cubic VGaSr$_{2}$O$_{6}$ (space group Fm-3m) by TPSS (remark: doubtful: it includes the strain energy of another functional's geometry) → formation energy -2.6 eV per atom
tetragonal PbAgLaSb (space group P4/nmm), zinc substitutional on silver, 1 out of 8 by PBE → substitution energy -0.1 eV
CsCd4As3 (space group C2/m) by r²SCAN+D3(BJ) → density of states within about 0.4 eV of the Fermi level 0.044 states/eV per atom
SnGe2SeTe2 (space group P3m1), Sb substituting for Se, 1 in 4 by PBEsol → substitution energy 1.0 eV